Computed values

N$_{4}$O$_{6}$Ti$_{5}$Zr in Cm
functional: DFT-PBEsol
remark: doubtful: it includes the strain energy of another functional's geometry
ΔE$_{f}$: -2.47 eV/atom

Al$_{2}$InP$_{3}$ in P3m1, -3.6% (0001) biaxial strain
functional: WC
hole effective mass m$_{h}$* harmonically averaged over directions: 0.307 m0